First-principles data

We ran optB88-vdW//rev-vdW-DF2 on the reaction HCl* → Cl* + H* on Al/Ni-terminated NiAl(110) precovered with 8.5 O per nm² (A = 0.94 nm²) (remark: not checked against measurements; the surface itself rearranges; the layer rearranges into a higher form than its reference, and a lower one may exist) and found that its reaction energy E_rxn, non-interacting separate adsorbates is -0.58 eV.